First-principles data

Se substituting for Pb in rock-salt PbS (site fraction 1/16) was studied in r2SCAN0 (remark: doubtful), where its theoretical largest eigenvalue gap in the neighborhood of the Fermi level equals 1.513 eV and its theoretical energy separation between the highest filled and lowest empty states equals 1.513 eV. In the lab, undoped PbS (galena, Fm-3m) shows a band gap of 0.4 eV. Mg3LuSc2N3O3 (C2/m) was studied in DFT-LDA, where its mean atomic volume equals 10.6 Å³/atom. Within vdW-DF3-opt2, a 2D sheet of Sn2PtSe6 (R-3) (number of layers: 2) is found to have a hole conductivity effective mass (directional harmonic mean) of 2.004 m₀. Within DFT (PBEsol), ScBiO3 (R-3) is found to have a theoretical largest eigenvalue gap in the neighborhood of the Fermi level of 2.193 eV and a theoretical energy separation between the highest filled and lowest empty states of 2.193 eV. Within vdW-DF-cx, a neutral Zr vacancy in Zr2TiGeO8 (C2/m) (36-atom cell) is found to have a theoretical energy separation between the highest filled and lowest empty states of 0.000 eV. Within HSE06+D3(BJ), P substituting for Se (site 4 of 4) in InGa2TeSe2 (P1) (site fraction 1/12) is found to have a theoretical largest eigenvalue gap in the neighborhood of the Fermi level of 0.840 eV and a theoretical energy separation between the highest filled and lowest empty states of 0.000 eV. TaRhNi4 (F-43m) was studied in MS2, where its density of states within about 0.4 eV of the Fermi energy equals 0.943 states/eV per atom. TiV2Ag4 (I4mm) was studied in PBEsol+DMFT, where its highest long-lived on-site d-electron moment in the paramagnetic (PM) phase equals 3.075 μB and its maximum instantaneous local moment of a d shell equals 3.330 μB.